BAlAs2 (#115) by DFT (PBE) -> cell length a 3.684 Å, length of lattice vector c 5.463 Å
Ba2ZrPbO6 (#87), N_O defect (4-fold site), N doping level: 8.33% by DFT (r2SCAN) -> cell length a 5.998 Å, length of lattice vector c 8.582 Å, average distance from the dopant site to its 2 nearest neighbors 2.189 Å, relative change in volume per atom 1.188 %
SnZrO4, two-dimensional crystal by DFT (PBEsol) -> orientationally averaged effective hole mass (harmonic average) 1.814 m₀
θ-Al2O3(100), slab thickness = 11.5 Å by rSCAN -> EA 2.20 eV [experimental value: Al2O3 (amorphous): electron affinity 3 eV]